Calculated properties

Within DFT (r2SCAN), CaAu2ZnGa (I-4m2) is found to have a density of states at the Fermi level of 0.45 per eV per atom.